We ran rev-vdW-DF2//r²SCAN+rVV10 on atomic Cl adsorbed on α-cristobalite SiO2(101) with 4.9 Si-CH3 per nm² (adsorbate loading of 0.61 per nm²) (remark: not checked against measurements; at best metastable, as a reacted form is lower in r2SCAN+rVV10) and found that its adsorption energy (negative if bound) is -0.41 eV and its adsorption energy relative to ½ Cl$_{2}$ is 1.01 eV. We ran ωB97M-V//r²SCAN+rVV10 on BCl$_{3}$ adsorbed on H-terminated Si(110), with one H on each top Si atom (molecular adsorption, coverage 0.80 nm⁻²) (remark: not checked against measurements) and found that its adsorption energy (negative if bound) is -0.34 eV. We ran r²SCAN+rVV10 on HfI$_{4}$/fluorinated m-HfO$_{2}$($\bar{1}$11) (18.3 F nm⁻²) (molecular adsorption, coverage 0.76 nm⁻²) (remark: not checked against measurements; the surface is metastable, as it has a lower form; at best metastable, as a reacted form is lower in r2SCAN+rVV10; a bond of the surface opens) and found that its adsorption energy (negative if bound) is -1.00 eV. When Hf(OtBu)4 adsorbed on bare Ru(0001) (molecular adsorption, coverage 0.63 nm⁻²) is calculated with rev-vdW-DF2 (remark: the same calculation in r2SCAN+rVV10 missed its lab check), the adsorption energy (negative if bound) is -2.10 eV. We ran optB88-vdW//rev-vdW-DF2 on HCHO_ads on molybdenum (321) (remark: the same calculation in rev-vdW-DF2 missed its lab check) and found that its adsorption energy E$_{ads}$ (negative = bound) is -2.46 eV and its energy of formation from CH$_{4}$(g), H$_{2}$O(g) and H$_{2}$(g) is -0.20 eV. When adsorbed CO$_{2}$ on a fluorinated α-Al$_{2}$O$_{3}$ (0001) surface carrying 15.3 bridging F atoms per nm² (molecular adsorption, coverage 0.73 nm⁻²) is calculated with rev-vdW-DF2//r²SCAN+rVV10 (remark: not checked against measurements), the adsorption energy (negative if bound) is -0.14 eV. When atomic F adsorbed on GaN(0001), with three F for every four top Ga atoms (adsorbate loading of 0.95 per nm²) is calculated with r²SCAN+rVV10 (remark: not checked against measurements; a self-trapped state could be lower; the gap nearly closes, so it's sensitive to the cell and method; the slab has an unscreened polarization field; a bond of the surface opens), the adsorption energy (negative if bound) is -2.89 eV and the adsorption energy relative to ½ F$_{2}$ is -2.02 eV.